crystal, space group, case, experiment, functional, remark, conduction band minimum below the vacuum level [eV]
BiSbSeTe2, R3m, "ultrathin sheet, 1L", -, revPBE+D3(BJ), doubtful, 4.28
SSeZn2, Cm, "(0 1 0) surface, t_film = 7.8 Å", -, DFT-PBEsol, -, 3.69
Al2GaInN4, Cm, "(0 1 0) surface, t_film = 4.8 Å", -, DFT-r2SCAN, -, 4.01
potassium phosphide (K3P), P63/mmc, "(0001) surface, t_film = 20.3 Å", -, DFT-PBEsol, -, 1.88
LaO6Y3, P3m1, "(11-20) surface, t_film = 7.4 Å", -, HSE06+D3(BJ), -, 1.14
bismuth(III) telluride (Bi2Te3), R-3m, "ultrathin sheet, 2-layer", Bi2Te3 (R-3m): electron affinity 5.2 eV, DFT (LDA), -, 4.75
t-hafnium dioxide, -, "(1 0 0) surface, t_film = 3.6 Å", HfO2 (phase not stated): electron affinity 2.7 eV, HSE06@PBE, -, 1.60
AgCuO, P4322, "(1 0 0) surface, t_film = 4.4 Å", -, DFT-PBEsol, -, 5.10
zinc-blende GeSn, -, "(1 1 0) surface, slab thickness 8.8 Å, H-passivated", -, DFT-PBE, -, 3.97
Ge2N2O, Imm2, "(1 1 0) surface, t_film = 5.9 Å", -, HSE06@PBE, -, 4.75
magnesia (MgO), -, "(0 0 1) surface, t_film = 10.4 Å", MgO (Fm-3m): electron affinity 1.2 eV, DFT-PBE, -, 1.46
rubidium fluoride (RbF), Fm-3m, "(0 0 1) surface, t_film = 16.4 Å", -, DFT (LDA), -, 0.89
hexagonal zinc(II) sulfide, -, "(10-10) surface, t_film = 13.1 Å", ZnS (phase not stated): electron affinity 3.9 eV (300 K), PBE0@PBE, -, 2.94
AlILiP, R3m, "(11-20) surface, t_film = 4.2 Å", -, DFT (LDA), "doubtful: the cells may differ in a second way, such as a distortion that only some of them made, so their differences needn't come from the stated change", 3.07
wurtzite cadmium telluride, -, "(11-20) surface, t_film = 4.7 Å", "CdTe (zinc blende, F-43m): electron affinity 4.28 eV (300 K)", DFT-PBE, -, 3.38
α-quartz germanium oxide, -, "(0001) surface, t_film = 9.6 Å", -, optB86b-vdW, -, 5.17